Simulation summary

r2SCAN run on Cr5SnSe8 (Cm) finished: Cr–Se nearest-neighbor distance = 2.48 Å, Sn–Se nearest-neighbor distance = 2.85 Å
r2SCAN run on Mg2Zr3NiIr2Al (Amm2) finished: Ni–Al nearest-neighbor distance = 2.36 Å, Mg–Ni nearest-neighbor distance = 2.57 Å, Ir–Al nearest-neighbor distance = 2.76 Å, Zr–Ir nearest-neighbor distance = 2.76 Å
r2SCAN run on SrCaPd2As2 (P-3m1) finished: Pd–As nearest-neighbor distance = 2.46 Å, Ca–Pd nearest-neighbor distance = 3.20 Å, Sr–As nearest-neighbor distance = 3.32 Å
r2SCAN+rVV10 run on La4Bi2SbTe (P2/m) finished: La–Sb nearest-neighbor distance = 3.26 Å, La–Bi nearest-neighbor distance = 3.27 Å, La–Te nearest-neighbor distance = 3.29 Å